| Crystal | Space group | Case | Functional | Remark | Result |
|---|---|---|---|---|---|
| MoC | P-6m2 | dissolved Al, rich limits set by the pure elements or spontaneous vacancies, ignoring other compounds | optB86b-vdW on r2SCAN geometries | not checked against measurements | equilibrium activation energy for diffusion by the interstitial mechanism, relative to its most stable site (Mo-rich limit) 4.56 eV; equilibrium activation energy for diffusion by the interstitial mechanism, relative to its most stable site (C-rich limit) 5.01 eV |
| cubic tantalum(IV) carbide | Fm-3m, cubic | Ag solute, rich limits set by the pure elements or spontaneous vacancies, ignoring other compounds | RPBE on r2SCAN geometries | not checked against measurements | equilibrium activation energy for diffusion by the interstitial mechanism, relative to its most stable site (Ta-rich limit) 8.46 eV; equilibrium activation energy for diffusion by the interstitial mechanism, relative to its most stable site (C-rich limit) 8.87 eV |
| orthorhombic titanium disilicide | Fddd, orthorhombic | Ga solute, rich limits set by the pure elements or spontaneous vacancies, ignoring other compounds | RPBE on r2SCAN geometries | not checked against measurements | equilibrium activation energy for diffusion by the interstitial mechanism, relative to its most stable site (Ti-rich limit) 3.44 eV; equilibrium activation energy for diffusion by the interstitial mechanism, relative to its most stable site (Si-rich limit) 2.67 eV |
| hexagonal tungsten monocarbide | P-6m2, hexagonal | Cu solute, rich limits set by the pure elements or spontaneous vacancies, ignoring other compounds | RPBE on r2SCAN geometries | not checked against measurements | equilibrium activation energy for diffusion by the interstitial mechanism, relative to its most stable site (W-rich limit) 5.56 eV; equilibrium activation energy for diffusion by the interstitial mechanism, relative to its most stable site (C-rich limit) 5.97 eV |
| Ta2N | P-31m | dissolved Mn, rich limits set by the pure elements or spontaneous vacancies, ignoring other compounds | r²SCAN | not checked against measurements | equilibrium activation energy for diffusion by the interstitial mechanism, relative to its most stable site (Ta-rich limit) 5.48 eV; equilibrium activation energy for diffusion by the interstitial mechanism, relative to its most stable site (N-rich limit) 7.02 eV |
| cubic zirconium(III) nitride | Fm-3m, cubic | Sn solute, rich limits set by the pure elements or spontaneous vacancies, ignoring other compounds | optB86b-vdW on r2SCAN geometries | not checked against measurements | equilibrium activation energy for diffusion by the interstitial mechanism, relative to its most stable site (Zr-rich limit) 9.22 eV; equilibrium activation energy for diffusion by the interstitial mechanism, relative to its most stable site (N-rich limit) 12.04 eV |
| tetragonal moly disilicide | I4/mmm, tetragonal | Ge solute, rich limits set by the pure elements or spontaneous vacancies, ignoring other compounds | RPBE on r2SCAN geometries | not checked against measurements; may not be converged with the cell's size; a lower, disordered structure isn't counted; this route is in doubt | equilibrium activation energy for diffusion by the interstitial mechanism, relative to its most stable site (Mo-rich limit) 6.58 eV; equilibrium activation energy for diffusion by the interstitial mechanism, relative to its most stable site (Si-rich limit) 5.89 eV |
| tetragonal tungsten silicide | I4/mmm, tetragonal | Ru solute, rich limits set by the pure elements or spontaneous vacancies, ignoring other compounds | PBEsol on r2SCAN geometries | not checked against measurements; may not be converged with the cell's size; this route is in doubt | equilibrium activation energy for diffusion by the interstitial mechanism, relative to its most stable site (W-rich limit) 7.74 eV; equilibrium activation energy for diffusion by the interstitial mechanism, relative to its most stable site (Si-rich limit) 9.08 eV |
| tetragonal dimolybdenum nitride | I41/amd, tetragonal | Cu solute, rich limits set by the pure elements or spontaneous vacancies, ignoring other compounds | PBEsol on r2SCAN geometries | not checked against measurements; the host's order may not be its lowest; the perfect host can distort, which makes this less sure; a lower, rearranged form of the interstitial may be missing; this route is in doubt | equilibrium activation energy for diffusion by the interstitial mechanism, relative to its most stable site (Mo-rich limit) 4.88 eV; equilibrium activation energy for diffusion by the interstitial mechanism, relative to its most stable site (N-rich limit) 5.18 eV |
| hexagonal tantalum disilicide | P6222, hexagonal | Co solute, rich limits set by the pure elements or spontaneous vacancies, ignoring other compounds | r²SCAN | not checked against measurements | equilibrium activation energy for diffusion by the interstitial mechanism, relative to its most stable site (Ta-rich limit) 3.72 eV; equilibrium activation energy for diffusion by the interstitial mechanism, relative to its most stable site (Si-rich limit) 3.07 eV |